Simulation summary

crystal; symmetry; system; method; remark; defect formation enthalpy ΔH_f [eV]
Ti4GeSb7; Pm; neutral Ti vacancy (site 4 of 4), 24-atom cell, from the pure elements; HSE06; doubtful: it includes the strain energy of another functional's geometry; 2.5
In4As3Sb; Pmm2; neutral F in an interstitial position (F_i), 32-atom cell, from the pure elements; PBEsol; -; -2.5
AlGaTi4N2; P-6m2; neutral Al-site vacancy (VAl), 32-atom cell, from the pure elements; MS1; doubtful: it includes the strain energy of another functional's geometry; 3.3
Ba7Ca; Fm-3m; neutral Ba-on-Ca antisite, 32-atom cell, Ba-rich; HSE06; doubtful: it includes the strain energy of another functional's geometry; 0.1